First-principles data

Q: What does r2SCAN+U give for LaTiSbO6 (P6322)?
A: The average linear thermal expansion coefficient at 300 K from r2SCAN+U in the full quasi-harmonic approximation is 4.6 ×10⁻⁶ K⁻¹, the absolute ratio of negative- to positive-Grüneisen mode contributions to thermal expansion at 300 K, calculated with r²SCAN+U is 5 % and the κ_lat/α_linear (300 K, r2SCAN+U) is 1.55 MW/m.

Task: estimate the r2SCAN+U result for Pt2TiO6 (P42/mnm).
Answer: average linear thermal expansion coefficient at 300 K from r2SCAN+U in the full quasi-harmonic approximation 3.3 ×10⁻⁶ K⁻¹ and absolute ratio of negative- to positive-Grüneisen mode contributions to thermal expansion at 300 K, calculated with r²SCAN+U 10 %

Q: What does r2SCAN+U give for Be2Fe2GeSiO8 (R3)?
A: The average linear thermal expansion coefficient at 300 K from r2SCAN+U in the full quasi-harmonic approximation is 1.8 ×10⁻⁶ K⁻¹, the absolute ratio of negative- to positive-Grüneisen mode contributions to thermal expansion at 300 K, calculated with r²SCAN+U is 44 % and the relaxation strength for thermoelastic damping at 300 K from r²SCAN+U is 0.52 parts per thousand.

Task: estimate the r2SCAN+U result for LaTiRuO6 (P6_322).
Answer: average linear thermal expansion coefficient at 300 K from r2SCAN+U in the full quasi-harmonic approximation 4.6 ×10⁻⁶ K⁻¹, absolute ratio of negative- to positive-Grüneisen mode contributions to thermal expansion at 300 K, calculated with r²SCAN+U 8 % and κ_lat/α_linear (300 K, r2SCAN+U) 1.27 MW/m

Q: What does r2SCAN+U give for ilmenite-type NiMnO3 (R-3)?
A: The average linear thermal expansion coefficient at 300 K from r2SCAN+U in the full quasi-harmonic approximation is 7.1 ×10⁻⁶ K⁻¹ and the absolute ratio of negative- to positive-Grüneisen mode contributions to thermal expansion at 300 K, calculated with r²SCAN+U is 0.00 %.